Computed values

| crystal | space group | system | functional | result |
|---|---|---|---|---|
| La2Zr4Ti2N9 | C2/m, no. 12 | - | r²SCAN | theoretical electronic band gap 0.00 eV |
| Ni13RuO14 | R-3 | - | r²SCAN+U | density 6.97 g/cc; E_compound − E_competing phases 79 meV atom⁻¹ |
| Cu6GaGe | P4/mmm | (001) surface | r²SCAN | γ_surf 1.42 J m-2 |
| CrTaN2 | P6_3/mmc, no. 194 | - | r²SCAN | mean atomic volume 9.8 Å³/atom |
| Sn3VMo3SbO16 | Pm, no. 6 | - | r²SCAN | density 4.30 g/cc; cohesive energy (E_coh) 5.23 eV per atom |
| MoNiB | Pnma, no. 62 | - | r²SCAN | mean atomic volume 10.2 Å³/atom |
| Ag3Al5S9 | P1, no. 1 | (100) surface | r²SCAN | γ_surf 0.23 J m-2 |
| Ba2AgP | Fm-3m, no. 225 | - | r²SCAN+rVV10 | G-modulus 24 GPa; E-modulus 59 GPa |